First-principles data

* GaScO3 in R3m: rev-vdW-DF2 theoretical smallest direct gap 1.914 eV
* Cs2N3I in P4/mbm: HSEsol theoretical smallest direct gap 5.255 eV
* Ca2MgSi2S7 in P-421m: HSE06 theoretical smallest direct gap 4.334 eV, median energy of the optical transitions 7.925 eV
* LiAg2PS4 in I-42m: PBEsol theoretical smallest direct gap 1.783 eV
* C7H5P in Pc, at 1 GPa: r2SCAN+D3(BJ) theoretical smallest direct gap 3.200 eV
* NaClF in I4/mmm: LDA theoretical smallest direct gap 1.993 eV
* Pb3GeSe4 in R-3m: r2SCAN theoretical smallest direct gap 0.471 eV
* AlIn2GaP3Sb in Pm: r2SCAN+D3(BJ) theoretical smallest direct gap 0.805 eV
* MgCd3S3Se in Pmmm: HSE06 theoretical smallest direct gap 0.991 eV
* Ba2GaTaO6 in Fm-3m: PBEsol theoretical smallest direct gap 3.942 eV
* ZnSiO3 in Pnma, on the lattice of ZnGeO3: HSE06 theoretical smallest direct gap 4.411 eV, median energy of the optical transitions 12.41 eV
* C22H24S2 in P-1, at 2 GPa: optB88-vdW theoretical smallest direct gap 2.615 eV